Calculated properties

At the MACE-MPA-0+D3(BJ) (machine-learned potential) level, a neutral Se vacancy (site 1 of 5) in In6Se5S (Cm) (36-atom cell, from the pure elements) shows a formation energy of 2.3 eV. At the r²SCAN level, neutral Vac_Ba (site 2 of 2) in barium calcium ruthenium oxide Ba3CaRu2O9 (P-3m1) (30-atom supercell, referenced to the pure elements) (remark: doubtful: it includes the strain energy of another functional's geometry) shows a formation energy of 7.4 eV. At the r²SCAN level, a neutral S vacancy (site 1 of 4) in Cd5S4Se (R3m) (30-atom cell, from the pure elements) shows a formation energy of 3.1 eV. At the SCAN level, neutral C_i in SnSi4C5 (P3m1) (30-atom supercell, referenced to the pure elements) (remark: doubtful: it includes the strain energy of another functional's geometry) shows a formation energy of 5.1 eV. According to MACE-MPA-0+D3(BJ) (machine-learned potential), a neutral Cu-on-Se antisite in chalcopyrite CuInSe2 (I-42d) (32-atom cell, from the pure elements) has a formation energy of 2.7 eV. At the PBEsol level, neutral Zn_Ge in ilmenite-type zinc metagermanate (R-3) (40-atom supercell, referenced to the pure elements) shows a formation energy of 4.3 eV. According to PBE, a neutral Si-on-Ni antisite in CoNiSi4 (P4/mmm) (24-atom cell, from the pure elements) (remark: doubtful: it includes the strain energy of another functional's geometry) has a formation energy of 3.2 eV. According to WC, neutral Vac_Pd (site 1 of 3) in vysotskite (palladium sulfide) (P42/m) (32-atom supercell, Pd-rich conditions) (remark: doubtful: it includes the strain energy of another functional's geometry) has a formation energy of 2.5 eV. According to PBEsol, neutral Vac_Sn in Zn2SnGeO6 (R3) (40-atom supercell, referenced to the pure elements) has a formation energy of 9.3 eV. At the PBE level, neutral Se_S (site 1 of 2) in Hf3S4Se2 (P-3m1) (36-atom supercell, referenced to the pure elements) (remark: doubtful: it includes the strain energy of another functional's geometry) shows a formation energy of 0.4 eV. At the PBEsol level, neutral Vac_C (site 4 of 4) in ZrSi5C6 (R3) (24-atom supercell, referenced to the pure elements) (remark: doubtful: it includes the strain energy of another functional's geometry) shows a formation energy of 3.7 eV. At the PBE+D3(BJ) level, neutral In_Ga (next to 1 N) in InGaNAs (P3m1) (32-atom supercell, referenced to the pure elements) (remark: doubtful: it includes the strain energy of another functional's geometry) shows a formation energy of 1.2 eV. According to SCAN, a neutral Ge vacancy (site 1 of 2) in R8 Ge (R-3) (32-atom cell, from the pure elements) (remark: doubtful: it includes the strain energy of another functional's geometry) has a formation energy of 1.8 eV. At the r2SCAN+rVV10 level, a neutral S-on-Ga antisite in beta-GaS (P63/mmc) (32-atom cell, S-rich) (remark: doubtful: it includes the strain energy of another functional's geometry) shows a formation energy of 1.2 eV. At the PBE level, neutral B_i in silver tin diselenide (R-3m) (28-atom supercell, referenced to the pure elements) shows a formation energy of 1.9 eV. According to SevenNet-0 (machine-learned potential), a neutral Ga vacancy in zinc-blende GaAs (F-43m) (32-atom cell, Ga-rich) has a formation energy of 1.9 eV. According to SevenNet-l3i5 (machine-learned potential), a neutral O interstitial in graphite (C) (P63/mmc) (48-atom cell, from the pure elements) (remark: doubtful: it includes the strain energy of another functional's geometry) has a formation energy of 1.6 eV. According to r²SCAN, a neutral O vacancy (next to 1 Ge) in Zr2GeSiO8 (I-4) (24-atom cell, from the pure elements) (remark: doubtful: it includes the strain energy of another functional's geometry) has a formation energy of 4.3 eV. At the RPBE level, neutral Vac_Ir in iridium palladium germanide IrPdGe (P4/nmm) (24-atom supercell, referenced to the pure elements) (remark: doubtful: it includes the strain energy of another functional's geometry) shows a formation energy of 0.2 eV. At the rev-vdW-DF2 level, neutral Vac_Ge (next to 3 Ge and 1 Si) in Ge3Si (P-1) (32-atom supercell, Si-rich conditions) (remark: doubtful: it includes the strain energy of another functional's geometry) shows a formation energy of 2.3 eV. At the PET-MAD-S 1.6 (machine-learned potential) level, neutral H_i in niobium diselenide (P63/mmc) (24-atom supercell, Nb-rich conditions) (remark: doubtful: it includes the strain energy of another functional's geometry) shows a formation energy of -0.4 eV. According to r²SCAN, neutral Vac_Nb in Nb-W compound NbW4 (I4/mmm) (25-atom supercell, Nb-rich conditions) has a formation energy of 5.1 eV. At the PBE level, neutral C_i in rock salt niobium carbide (32-atom supercell, Nb-rich conditions) shows a formation energy of 6.0 eV. At the r²SCAN level, neutral Se_i in Ba3SSe2 (P-6m2) (36-atom supercell, referenced to the pure elements) (remark: doubtful: it includes the strain energy of another functional's geometry) shows a formation energy of 0.5 eV. At the PET-MAD-S 1.6 (machine-learned potential) level, neutral Sb_P in In4PAs2Sb (Amm2) (32-atom supercell, referenced to the pure elements) shows a formation energy of 0.2 eV. At the PBE level, a neutral In-on-Al antisite in In2GaAlO6 (R3) (40-atom cell, from the pure elements) (remark: doubtful) shows a formation energy of 4.1 eV. At the r²SCAN level, a neutral N vacancy (next to 2 Al, 3 In and 1 Sc) in Sc2In3AlN6 (Pm) (24-atom cell, from the pure elements) shows a formation energy of 2.9 eV. According to PW91, neutral Si_C (next to 4 Si) in WSiC2 (P3m1) (32-atom supercell, referenced to the pure elements) (remark: doubtful: it includes the strain energy of another functional's geometry) has a formation energy of 3.5 eV. According to PBE, a neutral In vacancy in In2MnFeO6 (P-6m2) (30-atom cell, from the pure elements) (remark: not the ground state; doubtful) has a formation energy of 3.5 eV. According to PBE, neutral Vac_Ga (site 5 of 5) in gallium aluminum phosphide Ga5AlP6 (Pm) (24-atom supercell, referenced to the pure elements) (remark: doubtful: it includes the strain energy of another functional's geometry) has a formation energy of 3.8 eV. At the rev-vdW-DF2 level, a neutral Te-on-Sb antisite in YGe2SbTe5 (P3m1) (36-atom cell, from the pure elements) shows a formation energy of 1.1 eV. At the r2SCAN+D3(BJ) level, a neutral S vacancy (site 4 of 4) in W3MoS4Te4 (Pm) (24-atom cell, from the pure elements) shows a formation energy of 3.6 eV.